r²SCAN+rVV10//rev-vdW-DF2 predicts that the reaction Mo(CH2CHCH2)Cp(CO)2* → Mo(cyclo[CCHCHCHCH])(CH2CHCH2)(CO)2* + H* on Mo(110) precovered with 11.4 O per nm² (in-plane cell area 1.75 nm²) (remark: the same calculation in rev-vdW-DF2 missed its lab check on clean surfaces' barriers; the layer rearranges into a higher form than its reference, and a lower one may exist; the layer has a lower arrangement that the search missed) has a transition-state energy relative to the adsorbed reactant of 2.03 eV.
DFT-LDA predicts that polar orthorhombic (Pca21) Hf0.5Zr0.5O2 with Ba on 3.12% of the cation sites and compensating vacancies on 1.56% of the O sites ((111) film at -1% biaxial strain, one quasi-random Zr16Hf15BaO63 cell, uniform polarization reversal with the polar and spacer layers swapping roles) (remark: the same calculation in r2SCAN+rVV10 missed its lab check; real films switch at far lower fields) has an intrinsic switching field from the maximum slope of the energy path, forward of 11.2 MV/cm and a homogeneous-switching coercive field from the path's steepest slope, backward of 7.3 MV/cm.
rev-vdW-DF2 predicts that a layer of atomically adsorbed Si on θ-CuAl2(101) terminated by both Al and Cu (in-plane cell area 1.41 nm²) (remark: the surface itself rearranges; lies above a mixture of thinner and denser layers in rev-vdW-DF2) has a WF at 6.4 per nm² of 4.71 eV, a layer-averaged Bader charge of the adsorbates at a surface density of 6.4 nm⁻² of -0.81 e, a WF at 8.5 per nm² of 4.70 eV and a layer-averaged Bader charge of the adsorbates at a surface density of 8.5 nm⁻² of -0.61 e.
r²SCAN+rVV10//rev-vdW-DF2 predicts that bond scission in CH3NC(CH3)NCH2* to give CH3NC(CH3)N* and CH2* on NiSi(010) with a mixed Ni–Si termination (axis convention b < a < c) (remark: not checked against measurements) has a reaction energy with each species adsorbed separately of -0.21 eV.